Calculated properties

Task: estimate the revPBE result for tetragonal Mg3 O4 Zn1 (P4/mmm, tetragonal).
Answer: calculated Eg (direct) 3.682 eV

Task: estimate the SCAN result for trigonal Cd3 Hg1 Te6 Zn2 (P3m1, trigonal) (at p = 3 GPa).
Answer: calculated Eg (direct) 0.567 eV